crystal, system, theory, remark, result
rearranged form of amorphous SiO2 with F, "one impact of a neutral 5 eV H atom, incident along the normal, on a line that passes 0.56 Å from F 1.4 Å below the top and 0.92 Å from Si 2.3 Å below the top, slab at 0 K", r2SCAN molecular dynamics, "one trajectory, not a mean; a learned potential made the glass", maximum depth d_max of H below the topmost host atom (negative above it) 0.88 Å; r_min(projectile–F) over the trajectory 0.93 Å; r_min(projectile–O) over the trajectory 2.02 Å; r_min(projectile–Si) over the trajectory 1.67 Å; peak recoil kinetic energy of any single O atom in the slab 0.08 eV; peak recoil kinetic energy of any single Si atom in the slab 0.16 eV
H₁₂Si₁₀₈ model of a-Si:H with 10% H, "reaction Si-Si + H2O → Si-OH + H-Si of one molecule with one Si-Si bond, at one 2.45 Å bond picked for a low transition state, with the attacked Si bonded to 1 H and 3 Si, and the leaving Si to 4 Si at angles of 109°, 119° and 122° to the bond", PBE0-D3(BJ) on r2SCAN+rVV10 geometries, "barely checked against measurements; a learned potential made the glass; probably about 0.2 eV too low, to judge by coupled cluster on molecules", E_act with respect to the molecule's most favorable state next to the bond 0.93 eV